Computed values

formula, space group, theory, σ_abs at the first S K-edge XAS peak (FCH) [Mb], full-core-hole first-peak position in S 1s XAS [eV], energy of the first inflection in the sulfur K-edge XANES in the full core-hole (FCH) approximation [eV], S K-edge XANES main peak position with a full core hole [eV]
CuS2Br6, P-1, "r²SCAN, with a whole hole", 0.563, 2471.6, 2471.1, 2471.6